Computed values

- (101)-oriented α-cristobalite SiO2 with 4.9 single surface silanol groups per square nanometer, etch step (*O)3SiH + HF(g) + H2O(g) → (*O)2SiHF + *OH + H2O(g) (HF breaking the Si-O back bond, with H2O as the proton's relay), 1.63 nm² cell: transition-state theory on HSE06-D3(BJ)//r2SCAN+rVV10 (remark: r2SCAN+rVV10 missed its lab check on barriers; the products lie above the transition state) log10 of the rate constant in s⁻¹ for reaction from the adsorbed state at 25 °C -8.6, log10 of the rate constant in s⁻¹ for reaction from the adsorbed state at 250 °C 0.0, log10 of the rate constant in s⁻¹ for reaction from the adsorbed state at 600 °C 4.5
- otherwise clean GaN(10-10), reaction H* + H* → H2(g) (recombinative desorption) at two bonded surface atoms (Ga-H and N-H), 1.32 nm² cell: transition-state theory on r2SCAN+rVV10 (remark: this method missed its lab check on barriers) log10 of the rate constant in s⁻¹ at 700 °C 1.2, log10 of the rate constant in s⁻¹ at 900 °C 3.3, log10 of the rate constant in s⁻¹ at 1100 °C 4.8
- monoclinic HfO2(-111) ALD starting surface with 2.3 terminal hydroxyls and 2.3 bridging hydroxyls (OH) per nm², reaction (O)2Hf(NMe2)2* + H2O → (O)2Hf(NMe2)(OH)* + HNMe2 (co-reactant's ligand exchange; following O-H* + Hf(NMe2)4 → O-Hf(NMe2)3* + HNMe2 and then O-H* + O-Hf(NMe2)3* → (O)2Hf(NMe2)2* + HNMe2; the grafted Hf is bonded to four O of the surface), 1.31 nm² cell: transition-state theory on r2SCAN+rVV10 (remark: this method missed its lab check on barriers; the barrier may be largely the molecule's release from another site; the products lie above the transition state) log10 of the rate constant in s⁻¹ from the adsorbed state at 100 °C 2.9, log10 of the rate constant in s⁻¹ from the adsorbed state at 200 °C 5.0, log10 of the rate constant in s⁻¹ from the adsorbed state at 300 °C 6.4, log10 of the rate constant in s⁻¹ from the adsorbed state at 400 °C 7.4
- clean Si(001)-2×1, reaction Si2H6(g) → Si2H5* + H* (dissociative adsorption; Si2H5 goes to the Ge atom and H to the Si atom) at the two atoms of one dimer (bare Si and bare Ge), 2.36 nm² cell: transition-state theory on rev-vdW-DF2//r2SCAN+rVV10 (remark: r2SCAN+rVV10 missed its lab check on barriers) log10 of the rate constant in s⁻¹ from the adsorbed state at 800 °C 9.8, log10 of the rate constant in s⁻¹ from the adsorbed state at 1000 °C 10.1
- hydrogen-passivated (2×1) reconstruction of the silicon (001) surface, outside the reaction site, reaction Ge2H6(g) → GeH3* + GeH3* (dissociative adsorption; GeH3 goes to the Si atom and GeH3 to the P atom) at the two atoms of one dimer (bare Si and bare P), 2.36 nm² cell: transition-state theory on r2SCAN+rVV10 (remark: this method missed its lab check on barriers) log10 of the rate constant in s⁻¹ from the adsorbed state at 800 °C 9.9, log10 of the rate constant in s⁻¹ from the adsorbed state at 1000 °C 10.4
- unpassivated, adsorbate-free Si(001) surface, 2×1, reaction GeH3CH3(g) → GeH2CH3* + H* (dissociative adsorption) at the two atoms of one dimer (bare Si and bare Si), 2.36 nm² cell: transition-state theory on r2SCAN+rVV10 (remark: this method missed its lab check on barriers) log10 of the rate constant in s⁻¹ from the adsorbed state at 800 °C 10.8, log10 of the rate constant in s⁻¹ from the adsorbed state at 1000 °C 11.1
- Ge(111) with one H atom bonded to every first-layer Ge atom, reaction Ge-H* + MoO2Cl2 → Ge-MoO2Cl* + HCl (ligand exchange on a hydrogen-ended surface), 1.25 nm² cell: transition-state theory on rev-vdW-DF2//r2SCAN+rVV10 (remark: not checked against measurements) log10 of the rate constant in s⁻¹ from the adsorbed state at 300 °C 3.2, log10 of the rate constant in s⁻¹ from the adsorbed state at 400 °C 4.6
- otherwise clean Si(001)-2×1, reaction H* + H* → H2(g) (recombinative desorption) at neighbouring atoms of two dimers in one row (Si-H and Sn-H), 2.36 nm² cell: transition-state theory on r2SCAN+rVV10 (remark: this method missed its lab check on barriers; a state with two lone dangling bonds may have a lower, spin-polarized form) log10 of the rate constant in s⁻¹ at 400 °C 2.2, log10 of the rate constant in s⁻¹ at 600 °C 4.8, log10 of the rate constant in s⁻¹ at 800 °C 6.4, log10 of the rate constant in s⁻¹ at 1000 °C 7.4
- β-Si3N4(0001) surface with 6.0 NH2/nm² and 6.0 NH/nm², reaction N-H* + N-SiCl3* → (N)2SiCl2* + HCl (later ligand exchange; following N-H* + SiCl4 → N-SiCl3* + HCl; the grafted Si is bonded to one NH of the surface), 1.50 nm² cell: transition-state theory on RPBE//r2SCAN+rVV10 (remark: r2SCAN+rVV10 missed its lab check on barriers) log10 of the rate constant in s⁻¹ at 100 °C -21.1, log10 of the rate constant in s⁻¹ at 200 °C -14.1, log10 of the rate constant in s⁻¹ at 300 °C -9.6, log10 of the rate constant in s⁻¹ at 400 °C -6.4
- otherwise H-covered 4H-SiC(11-20), reaction C2H5* → H* + C2H4(g) (β-hydride elimination; the group's β H atom goes to the Si atom that bore the alkyl) at two bonded surface atoms (Si-C2H5 and C-H), 1.07 nm² cell: transition-state theory on rev-vdW-DF2//r2SCAN+rVV10 (remark: not checked against measurements) log10 of the rate constant in s⁻¹ at 1100 °C -1.9, log10 of the rate constant in s⁻¹ at 1350 °C 0.5, log10 of the rate constant in s⁻¹ at 1600 °C 2.3
- bare amorphous InGaZnO4, reaction AlMe2* → AlMe* + Me* (further dissociation; following AlMe3 → AlMe2* + Me*; the grafted Al is bonded to two O of the surface), 1.16 nm² cell: transition-state theory on r2SCAN+rVV10 (remark: not checked against measurements; one patch of a glass that a learned potential made) log10 of the rate constant in s⁻¹ at 100 °C 8.5, log10 of the rate constant in s⁻¹ at 200 °C 9.4, log10 of the rate constant in s⁻¹ at 300 °C 10.0, log10 of the rate constant in s⁻¹ at 400 °C 10.4
- clean Si(001)-(2×1) with one subsurface Ga atom just below the reaction site, reaction Si2H6(g) → Si2H5* + H* (dissociative adsorption) at the two atoms of one dimer (bare Si and bare Si), 2.36 nm² cell: transition-state theory on HSE06-D3(BJ)//r2SCAN+rVV10 (remark: r2SCAN+rVV10 missed its lab check on barriers) log10 of the rate constant in s⁻¹ from the adsorbed state at 1000 °C 11.6
- Rh(111) + 4.0 Br nm⁻² (terrace), etch step *RhBr + *Br → RhBr2(g) (the Rh is an adatom, and takes Br from the terrace), 0.99 nm² cell: transition-state theory on RPBE//r2SCAN+rVV10 (remark: not checked against measurements; a higher saddle may lie on the way; another form of the site takes a further ligand with no barrier; its electronic state is in doubt; r2SCAN+rVV10's magnetism here may be an artefact; the products lie above the transition state) log10 of the rate constant for crossing the barrier (in s⁻¹) at 25 °C 10.8, log10 of the rate constant for crossing the barrier (in s⁻¹) at 250 °C 11.4, log10 of the rate constant for crossing the barrier (in s⁻¹) at 600 °C 11.8
- (100) crystal plane of beta-phase ZrF4, as a surface, ligand transfer F* + AlH(CH3)2 → H* + AlF(CH3)2, which hands H to a top Zr atom (originally bonded to 6 F), 1.54 nm² cell: transition-state theory on HSE06-D3(BJ)//r2SCAN+rVV10 (remark: r2SCAN+rVV10 missed its lab check on barriers; a higher saddle may lie on the way; a lower path may exist; the products lie above the transition state) log10 of the rate constant (s⁻¹) from the adsorbed state at 150 °C 4.8, log10 of the rate constant (s⁻¹) from the adsorbed state at 250 °C 6.3, log10 of the rate constant (s⁻¹) from the adsorbed state at 350 °C 7.3
- hydrogen-passivated (2×1) reconstruction of the germanium (001) surface, outside the reaction site, reaction BH3(g) → BH2* + H* (dissociative adsorption; BH2 goes to the Sn atom and H to the Ge atom) at the two atoms of one dimer (bare Ge and bare Sn), 2.56 nm² cell: transition-state theory on RPBE//r2SCAN+rVV10 (remark: r2SCAN+rVV10 missed its lab check on barriers) log10 of the rate constant in s⁻¹ from the adsorbed state at 300 °C 10.4, log10 of the rate constant in s⁻¹ from the adsorbed state at 400 °C 10.8, log10 of the rate constant in s⁻¹ from the adsorbed state at 500 °C 11.1
- hydroxylated wurtzite ZnO(0001) surface with a bridging OH density of 5.6 nm⁻², reaction O-ZnEt* + H2O → O-Zn(OH)* + C2H6 (co-reactant's ligand exchange; following O-H* + ZnEt2 → O-ZnEt* + C2H6; the grafted Zn is bonded to one O and one OH of the surface), 1.08 nm² cell: transition-state theory on HSE06-D3(BJ)//r2SCAN+rVV10 (remark: r2SCAN+rVV10 missed its lab check on barriers; the barrier may be largely the molecule's release from another site; the polar slab has an unscreened field) log10 of the rate constant in s⁻¹ from the adsorbed state at 400 °C 4.9